| Formula | Space group | Method | Formation energy from the elements [eV/atom] |
|---|---|---|---|
| NaRhS2 | R-3m | PBEsol | -0.81 |